Simulation summary

HSE06 (relaxed in HSE06) + transition-state theory with r2SCAN prefactors predicts that O vacancy in a-InGaZnO4 (quench rate 3 K/ps) (independent structural model 5 with 168 atoms) (remark: a learned potential made the glass; not checked against measurements) has a base-10 logarithm of the defect diffusivity in cm²/s at 100 °C in the +2 charge state of -23.1, a base-10 logarithm of the defect diffusivity in cm²/s at 200 °C in the +2 charge state of -18.4, a base-10 logarithm of the defect diffusivity in cm²/s at 300 °C in the +2 charge state of -15.3 and a base-10 logarithm of the defect diffusivity in cm²/s at 400 °C in the +2 charge state of -13.2.